DFT results

Task: estimate the r2SCAN result for Ca2Fe5B4 [Fmmm].
Answer: N_3d(EF) of Ca in states/(eV·Ca atom) 0.17, N_3d(EF) of Fe in states/(eV·Fe atom) 0.64 and N_2p(EF) of B in states/(eV·B atom) 0.13

Task: estimate the r2SCAN result for LiCmTiO4 [P4/nmm].
Answer: density of states effective mass for electrons 2.5 m₀, Nc at 300 K 9.9e+19 cm⁻³, CB1–CB2 separation within the CBM spin channel 0.00 eV, hole effective mass 2.3 m₀, effective hole mass for density of states calculations 8.0 m₀ and hole effective density of states (Nv) at 300 K 5.6e+20 cm⁻³

Task: estimate the r2SCAN+rVV10 shifted to the HSE06 gap result for K2HoBiS4 [P2/m].
Answer: long-wavelength index of refraction 2.44, high-frequency dielectric constant ε∞ 5.95, real refractive index (589 nm) 2.61, zero-frequency electronic birefringence Δn(0) 0.196, refractive-index anisotropy at 589 nm 0.258 and Abbe coefficient 11

Q: What does r2SCAN give for NbV2Pd8 [C2/m]?
A: The average QTAIM atomic volume of Nb is 12.7 Å3, the average QTAIM atomic volume of V is 10.4 Å3 and the average QTAIM atomic volume of Pd is 16.3 Å3.

Q: What does r2SCAN give for Ag6ReF12 [R-3]?
A: The worst-axis ρ0λ is 127 ×10⁻¹⁶ Ω m² and the charge-current spin polarization Pj is 100 %.

Q: What does r2SCAN give for BaZnGa3 [I4mm] (remark: metallic, and in good metals electrons carry most of the heat)?
A: The Pugh ratio (K/G) is 1.66, the longitudinal sound velocity vL is 3.93 km/s, the sound velocity vT (shear mode) is 2.27 km/s, the average sound speed v_avg is 2.52 km/s, the characteristic Debye temperature Θ is 268 K and the glass limit of κ_lat is 0.60 W/mK.

Task: estimate the r2SCAN result for Zr2Ni2AlBi [I-42d].
Answer: electron effective mass 0.67 m₀

Q: What does r2SCAN+rVV10 give for PbHgPaBr6 [P-31c]?
A: The density of states effective mass for electrons is 23 m₀, the Nc at 300 K is 2.8e+21 cm⁻³, the CB1–CB2 separation within the CBM spin channel is 0.00 eV, the energy distance to the bottom of the conduction band of opposite spin is 0.36 eV, the effective hole mass for density of states calculations is 14 m₀ and the hole effective density of states (Nv) at 300 K is 1.3e+21 cm⁻³.

Task: estimate the HSE06 result for AuIn5Se8 [C2].
Answer: calculated bandgap 0.73 eV

Task: estimate the r2SCAN+rVV10 result for CuSeF [C2/m].
Answer: bulk modulus 39 GPa

Q: What does r2SCAN give for CaZn3Si2 [C2/m]?
A: The N(EF) is 0.19 per eV per atom.

Task: estimate the r2SCAN result for TiRhZn2 [F-43m].
Answer: intensity reflection coefficient at 450 nm 57 %, intensity reflection coefficient at 550 nm 50 %, intensity reflection coefficient at 633 nm 58 % and intensity reflection coefficient at 650 nm 58 %

Q: What does r2SCAN give for LaZn4Ga3 [P4/mmm]?
A: The enthalpy of formation is -0.37 eV atom⁻¹.

Q: What does r2SCAN give for Pt11In5 [P2/m]?
A: The worst-axis ρ0λ is 33.7 ×10⁻¹⁶ Ω m².

Q: What does r2SCAN give for MgRh4Zn2In [P4/mmm]?
A: The per-atom electron population of the occupied Rh(4d) states is 8.7, the centre of gravity of the occupied Rh 4d states with respect to the Fermi energy is -1.91 eV, the per-atom electron population of the occupied Zn(3d) states is 10, the centre of gravity of the occupied Zn 3d states with respect to the Fermi energy is -6.70 eV, the per-atom electron population of the occupied In(5s) states is 1.2 and the centre of gravity of the occupied In 5s states with respect to the Fermi energy is -6.34 eV.

Q: What does r2SCAN give for Sc5ZrIr4 [P4/mmm]?
A: The per-atom electron population of the occupied Sc(3d) states is 1.8, the centre of gravity of the occupied Sc 3d states with respect to the Fermi energy is -2.65 eV, the per-atom electron population of the occupied Zr(4d) states is 3.3, the centre of gravity of the occupied Zr 4d states with respect to the Fermi energy is -0.96 eV, the per-atom electron population of the occupied Ir(5d) states is 8.1 and the centre of gravity of the occupied Ir 5d states with respect to the Fermi energy is -3.10 eV.